Calculations on GaNiTi (P-62m) ((10-10) in-plane biaxial strain of +0.5%) with vdW-DF-cx yield an electronic density of states near the Fermi level (within about 0.2 eV) of 0.660 states/eV per atom.

Calculations on In4As3Bi (Amm2) with PET-OMAD-S (machine-learned potential) yield a bulk modulus K of 46 GPa.

Calculations on ordered Mg0.5Zn0.5SiSb2 (I-4) with PET-MAD-S 1.6 (machine-learned potential) yield a modulus of rigidity (Hill average) of 26.41 GPa, a Young's modulus (Voigt–Reuss–Hill average) of 67.39 GPa, a second-order elastic constant C11 of 75.86 GPa, a second-order elastic constant C12 of 38.39 GPa, a second-order elastic constant C13 of 38.15 GPa and a second-order elastic constant C33 of 70.48 GPa.

Calculations on Pt2TiSSe5 (P3m1) with r2SCAN+D3(BJ) yield an a of 3.637 Å, a c-axis lattice parameter of 16.68 Å, a calculated density of 7.514 g cm⁻³ and a mean nearest-neighbour (NN) spacing of 2.501 Å.